When GaFe3 (Fm-3m) is measured, the ordered moment is 2.18 μB (for Fe, 298 K, site D). Calculations on D019 GaFe₃ with r²SCAN-L yield a net μ_spin per cell of 39.8 Bohr magnetons and a largest on-site spin moment of 2.287 Bohr magnetons.
With PBEsol, we obtain for a neutral Zn vacancy (site 1 of 4) in Zn4S3Te in R3m (32-atom cell) (remark: doubtful) a net μ_spin per cell of 0.209 Bohr magnetons and a largest on-site spin moment of 0.040 Bohr magnetons.